(0001)-oriented beta-Si3N4 with 6.0 OH plus 6.0 NH per nm² of surface, recoil ejection of Si(OH) from the surface, COM kick to Si(OH) along the outward normal, E_recoil = 22.09 eV, 3 Si-N bonds to slab, group's Si at depth 1.31 Å from topmost atom, A_cell = 1.50 nm², T = 0 K, one run by r2SCAN molecular dynamics → force pulling the Si(OH) back (at 59.42 fs) 1.00 eV/Å, force pulling the Si(OH) back (at 72.65 fs) 1.06 eV/Å, force pulling the Si(OH) back (at 87.98 fs) 0.52 eV/Å